Calculated properties

Calculations on β-MoB (-1.6% [010] uniaxial strain) with DFT (r2SCAN) yield a longest B bond length in the first coordination shell of 1.849 angstrom and a mean transverse strain ε$_{trans}$ of 0.459 %.